the dissociative attachment process e + C2F3Br → Br⁻ + C2F3 in the gas phase (parent molecule: bromotrifluoroethylene) was studied in B2GP-PLYP-D3(BJ)//ωB97X-D3(BJ) (remark: not checked against measurements), where its reaction threshold energy from thermochemistry at 0 K equals 0.22 eV.
Within B2GP-PLYP-D3(BJ)//ωB97X-D3(BJ), dissociative ionization of gaseous Mo(NH2)4 by electron impact to give Mo(NH2)3 + NH2⁺ + 2 e⁻ (remark: not checked against measurements) is found to have a reaction threshold energy from thermochemistry at 0 K of 14.12 eV.